Simulation summary

In experiments on undoped BaTiO3 (P4mm), the band gap is 3.4 eV (bulk). hybrid DFT (HSE06) predicts that Hf on the Ti site (HfTi) in tetragonal barium metatitanate (P4mm) (with 12.5% hafnium) has a computed largest spacing between adjacent energy levels near the Fermi level of 3.481 eV and a computed HOMO-LUMO gap of 3.481 eV.
PBE0 predicts that P on the N site (PN) (next to 3 Al and 3 Sc) in Sc$_{2}$In$_{2}$Al$_{3}$N$_{7}$ (R-3m) (with 4.76% phosphorus) has a computed largest spacing between adjacent energy levels near the Fermi level of 2.736 eV and a computed HOMO-LUMO gap of 2.736 eV.
B3LYP predicts that vanadium on the Sn site in stannite AZTS (on 1 of 4 sublattice sites) has a computed largest spacing between adjacent energy levels near the Fermi level of 1.765 eV, a computed HOMO-LUMO gap of 1.765 eV, a total spin magnetic moment of the cell of 1 μ_B and a largest atomic spin magnetic moment of 1.049 μ_B.
hybrid DFT (HSE06) predicts that a neutral Sr vacancy (VSr) in Cs$_{2}$Sr$_{2}$PAs (P4mm) (24-atom supercell) has a computed largest spacing between adjacent energy levels near the Fermi level of 1.118 eV, a computed HOMO-LUMO gap of 0.000 eV, a total spin magnetic moment of the cell of 2 μ_B and a largest atomic spin magnetic moment of 0.355 μ_B.